Computed values

Within harmonic transition-state theory on r2SCAN+rVV10//rev-vdW-DF2, the reaction cyclo[CCCCHCH]* → CCHCHCC* on Sc/Si-terminated ScSi(010) (axes c < a < b) (remark: the same calculation in rev-vdW-DF2 missed its lab check on barriers) is found to have a base-10 logarithm of the forward reaction rate constant in s⁻¹ at 200 °C of 1.4, a base-10 logarithm of the forward reaction rate constant in s⁻¹ at 300 °C of 3.5, a base-10 logarithm of the forward reaction rate constant in s⁻¹ at 400 °C of 4.9 and a log10(k_−1/s⁻¹), reverse step, T = 300 °C of 10.3.
Within ωB97M-V/SMD//B3LYP-D4, the combined attack of H3PO4 and H3O⁺ on a Si(OH)2F-OSiH3 cluster representing SiO2 with Si–O bond rupture in aqueous medium (associative mechanism, 3 additional explicit waters, preformed etchant complex at 1 mol/L) (remark: this method missed its lab check) is found to have a ΔE_elec of the product complex vs. separated reactants of -34.8 kJ/mol.
Within DD-r2SCAN + one-dimensional multiphonon theory with HSE06 coupling, an As dopant on a N site (As_N) in beta-silicon nitride (at the N site with 3 Si neighbors (average distance 1.74 Å), spin moment 1 μB in the -1 charge state and 0 μB in the -2 charge state, with the -2 charge state in a metastable structure) (remark: one charge is never the lowest (negative U); such values missed their lab check badly, and real capture can be far faster) is found to have a direct nonradiative multiphonon electron capture cross section at T = 300 K, initial charge state -1 of 2.1e-17 cm².
Within r2SCAN+rVV10//rev-vdW-DF2, the bond scission step SiI3OCH(CH2N(CH3)2)(CH3)* → SiI2OCH(CH2N(CH3)2)(CH3)* + I* on the Si termination of NiSi2(111) (remark: not checked against measurements) is found to have a ΔE_r (each adsorbed species calculated separately) of -1.29 eV.
An Ir dopant on an Al site (Ir_Al) in sapphire (alumina) (μ_tot(q = -2) = 2 μB, μ_tot(q = -3) = 1 μB) was studied in DFT (r2SCAN) (remark: one charge is never the lowest (negative U); the spin is unsure; such energies were too low in their lab check), where its vertical absorption energy for exciting an electron from the defect at charge -3 to the conduction band equals 3.47 eV and its E_em^vert (h⁺ capture, initial q = -3) equals 3.68 eV.
Within r2SCAN+rVV10, the band of the O-H stretch of OH bonded to two Hf (the lower in wavenumber of 2 such; one mode per cell) at the reacting site after the step O-HfCl3* + H2O → O-HfCl2(OH)* + HCl (earlier: HfCl4 binds at O-H and loses Cl as HCl) on hydroxyl-terminated monoclinic HfO2(-111) with 2.3 terminal and 2.3 bridged OH per nm² (1.3 nm² surface cell) (remark: the product may have lower forms) is found to have a mean length of the bonds involved in the stretch of 0.967 angstrom and a Cartesian harmonic force constant k coupling the two atoms along their bond of 47.1 eV/Å².
Within ωB97X-D3(BJ), gaseous SnHMe (name: hydrido(methyl)tin) is found to have a Sn–H distance (center to ligand) of 1.770 angstrom, a Sn–C separation of 2.175 angstrom and a C–Sn–H angle of 93 deg.
The reaction H* + H* → H2(g) (recombinative desorption) at the two atoms of one dimer (Si-H and Si-H) on otherwise clean Si(001)-2×1 with one Ga atom substituted at the nearest equivalent top-layer site that is not bonded to the site (2.36 nm² supercell) was studied in r2SCAN+rVV10 (remark: this method missed its lab check on barriers), where its activation barrier equals 2.57 eV and its E_b,rev referenced to the adsorbed products equals 0.52 eV.
wurtzite GaN with In on 33.3% of the cation sites ((0001) film at -1% biaxial strain, one quasi-random Ga32In16N48 cell, uniform polarization reversal through the layered hexagonal structure) was studied in DFT-LDA (remark: the same calculation in r2SCAN+rVV10 missed its lab check; real films switch at far lower fields), where its intrinsic coercive field for forward switching, from the steepest slope of the energy path equals 46.3 MV/cm and its ideal coercive field from the steepest point of the switching energy profile, backward equals 46.3 MV/cm.
Within DFT (r2SCAN), Al replacing In, plus added H, near the interface of an amorphous HfO2 layer on amorphous In2O3 (3.0 Å from interface 1 on the amorphous In2O3 side) (remark: one site in one model; shallow levels aren't counted) is found to have a stable charge state at the a-In2O3 VBM of 3 e and a stable charge state at the CBM of amorphous In2O3 of 1 e.
An O atom (bonded to 1 In and 3 Zn; 2.70 Å from the defect) at an O vacancy holding one H (charge -1; as H on metal; the missing O was bonded to 2 Ga and 1 Zn; nearest metals Ga at 1.9 Å, Zn at 2.1 Å, Ga at 2.7 Å, Ga at 3.1 Å and Zn at 3.4 Å) in amorphous InGaZnO4 was studied in LAK on r2SCAN geometries (remark: such values missed their lab check; a learned potential made the glass; it may ionize in a larger cell; metals trap two of the electrons, and in HSE06 such forms are almost never as stable as charge +1), where its NQCC C_Q for ¹⁷O equals -2.41 MHz.
Within ωB97M-V//PBE0-D3(BJ), the gas-phase reaction RuCpH(CO)2 → RuH(CO)2 + Cp (remark: not checked against measurements; unsure, as CCSD(T) disagrees) is found to have a bond dissociation energy at 298 K (as an enthalpy) of 446.9 kJ/mol, a ΔG_r at 298 K and 1 bar of 383 kJ/mol, a ΔG_r at 500 K and 1 bar of 339 kJ/mol and a ΔG_r at 700 K and 1 bar of 296 kJ/mol.
a cubic-derived (Fm-3m) ZrO2 (110) film with 8 layers of metal ions and vacuum on both sides (H2O coverage of 2 per 36 Å² on each side) was studied in LDA on r2SCAN+rVV10 geometries (remark: not checked against measurements; the film left that phase as it relaxed, and what it became depends on the search; sensitive to the arrangement of H), where its abs(E_vac(top face) − E_vac(bottom face)) equals 0.02 eV.
Within DFT (r2SCAN), C15 CaPd2 in No. 227 is found to have a unit-cell edge length a of 7.669 angstrom. Experiment gives it a = 7.665 Å (C15 Cu2Mg type).
Within scalar-relativistic LDA, the V–Co pair (neutral atoms, isolated) (zero of energy at infinitely separated atoms, lowest electronic state obtained) (remark: not checked against measurements) is found to have a pair interaction energy at an interatomic distance of 1.1 Å of 25.86 eV, a pair interaction energy at an interatomic distance of 1.2 Å of 11.42 eV, a pair interaction energy at an interatomic distance of 1.3 Å of 3.286 eV, a pair interaction energy at an interatomic distance of 1.4 Å of -1.078 eV, a pair interaction energy at an interatomic distance of 1.5 Å of -3.275 eV and a pair interaction energy at an interatomic distance of 1.6 Å of -4.259 eV.
lone Y atom on a one-layer-thick, defect-free h-BN membrane without a substrate (TS for passing through the sheet) was studied in r2SCAN+rVV10, where its sheet deformation energy equals 13.83 eV.